Simulation summary

Si(110), with one F on each top Si atom, etch step (*Si)(*SiF)SiF2 + HF(g) → (*SiF)SiF3 + *SiH (HF breaking the Si-Si back bond; once the site has reacted with 1 F2), 1.25 nm² cell | HSE06-D3(BJ)//r²SCAN+rVV10 (remark: its k-points omit Γ, so the gap may be too wide) | calculated gap between the highest occupied and lowest unoccupied levels of the thin slab before reaction, including surface states: 2.45 eV | E_HOMO (slab, before reaction, vs. vacuum): -7.44 eV | E_LUMO (slab, before reaction, vs. vacuum): -4.99 eV | calculated E_gap (thin slab, incl. surface states, products adsorbed): 2.47 eV
α-cristobalite SiO2(101) with 4.9 single silanols per nm², etch step (*O)Si(CH3)3 + HCl(g) → *OH + SiCl(CH3)3(g) (HCl breaking the last Si-O back bond), 1.63 nm² cell | r²SCAN+rVV10 | calculated gap between the highest occupied and lowest unoccupied levels of the thin slab before reaction, including surface states: 5.93 eV | calculated energy gap Eg of the thin slab with its surface states at the transition state: 5.65 eV | calculated thin-slab E_gap incl. surface states after reaction and desorption of any volatile product: 6.71 eV